Crystal; Space group; Method; Remark; Magnetic moment [μB per atom]
double perovskite strontium yttrium niobate; -; r²SCAN; -; 0.00
SiB2O5; P1; r2SCAN+rVV10; -; 0.00
Mg4In5 intermetallic; I4/mmm; r²SCAN; -; 0.00
Sr4InGe3; Imm2; r²SCAN; -; 0.00
rhodium iridium oxide RhIrO4; Cmmm; r²SCAN; the magnetic order is undecided; 0.07
barium copper oxide BaCu2O2; Fmmm; HSE06; -; 0.00
copper palladium germanide Cu2PdGe; Pmmn; r²SCAN; -; 0.00
technetium aluminum germanide Tc2Al2Ge; P3m1; r²SCAN; -; 0.25